Simulation summary

Calculations on I* on Si-terminated NbSi₂(101̄2) with Br preadsorbed at a coverage of 6.5 nm⁻² (1.53 nm² cell) with rev-vdW-DF2 (remark: the surface itself rearranges) yield an adsorbate net charge from Bader charge analysis of -0.36 e, a change in work function due to adsorption of 0.10 eV and a largest harmonic frequency of the adsorbed species of 126 cm⁻¹. With ωB97M-V/C-PCM//B3LYP-D4, we obtain for the breaking of the Ta-O bond in a cluster model of Ta₂O₅, TaO(OH)₂-OTaO(OH)₂, on reaction with OH⁻ in the aqueous phase (no further explicit waters, etchant at 1 mol/L, hydrolysis) (remark: this method missed its lab check; the change with temperature is unreliable; rough, as its top isn't a saddle; the metal has fewer neighbors than in many solids, so may react far more easily than its film; the metal may hold too few waters; with so few waters the barrier may be far off; ωB97M-V's barriers on metals are below measured ones; forms with a further bridge, which can be much lower, were left out) a decadic logarithm of the Eyring–Polanyi rate per bond in s⁻¹ at 80 °C with etchant at 1 mol dm⁻³ of -0.9. Calculations on the ligand transfer F* + SiCl2(CH3)2 → Cl* + SiFCl(CH3)2, which hands Cl to a top Zn atom (originally bonded to 5 F) on (110) surface of ZnF₂ (1.65 nm² cell) with HSE06-D3(BJ)//r2SCAN+rVV10 (remark: r2SCAN+rVV10 missed its lab check on barriers; a more strongly bound state lies off this path) yield a maximum energy climb along the path through desorption, from any state to a later one of 0.87 eV. With r2SCAN+rVV10 on rescaled r2SCAN geometries, we obtain for oxygen in an interstitial position in NbC (Fm3̄m, #225) (O takes a site of C and pushes that atom out, under 1 bar each of H2O and H2, if no compound forms) (remark: not checked against measurements; the defect's cell may have distorted, which slightly raises its energy) a log₁₀ solubility of O (O/host atomic ratio) at 100 °C of -48.9, a log₁₀ solubility of O (O/host atomic ratio) at 400 °C of -27.3 and a log₁₀ solubility of O (O/host atomic ratio) at 800 °C of -17.1. Calculations on the reaction Co(acac)2* → Co(CH3C(O)CHC(CH2)O)(acac)* + H* on Si-terminated CoSi2(111) precovered with 4.0 CH3 per nm² (1.49 nm² cell, acac: acetylacetonate) with harmonic transition-state theory on r2SCAN+rVV10//rev-vdW-DF2 (remark: the same calculation in rev-vdW-DF2 missed its lab check on clean surfaces' barriers; the surface itself rearranges; may be too fast, as any rise to the separated fragments isn't counted; may be bound too weakly, as this method favours another spin) yield a lg(k_fwd/s⁻¹) at 200 °C of 9.2, a lg(k_fwd/s⁻¹) at 300 °C of 10.1, a lg(k_fwd/s⁻¹) at 400 °C of 10.7 and a common logarithm of the reaction probability per surface collision from the gas phase at 300 °C, layer blocking not included of 0.0. With LDA, we obtain for wurtzite Al₀.₇₅Sc₀.₂₅N:C,O (4.17% C and 4.17% O on an anion-site basis) (stress-free, one quasi-random Al36Sc12C2N44O2 cell, lowest unconstrained path found for polarization reversal in 48 formula units) (remark: not checked against measurements) a ferroelectric switching barrier of 61.7 meV per formula unit. Calculations on the band of the Si-H stretch of SiH bonded to two Ge and Si (one mode per cell) at the reacting site after the step SiH4(g) → SiH3* + H* (at the two atoms of one dimer (bare Si and bare Si)) on clean Si₀.₅Ge₀.₅(001)-2×1 (2.5 nm² cell) with PBEsol (remark: not checked against measurements; the product may have lower forms) yield a surface-normal component of the infrared intensity per cell of 9.7 km/mol. With r2SCAN on r2SCAN+rVV10 geometries, we obtain for a Ti atom (in Cl2Ti; bonded to 2 Cl, and to 4 Co of the surface) of the adsorbed product of the step TiCl3* → TiCl2* + Cl* (earlier: TiCl4 dissociates at its bond to Cl) on adsorbate-free Co (0001) facet (coverage 1.19 per nm²) (remark: the product may have lower forms) a Bader charge on Ti in the ground state of 1.46 e, a final-state Bader charge of Ti, including the core-hole charge of 1.10 e, a ground-state spin moment localized on Ti of -0.89 μB, a spin moment on the titanium atom in the core-hole final state of -2.36 μB and an adsorbate's uptake of Bader electrons in response to core ionisation (overstates the charge transfer) of 1.30.